Simulation summary

| compound | symmetry | functional | size of the spin moment per nickel atom with spin-orbit interaction included [μ_B] |
|---|---|---|---|
| Sr2NiTeO6 | Fm-3m | r2SCAN+U | 1.70 |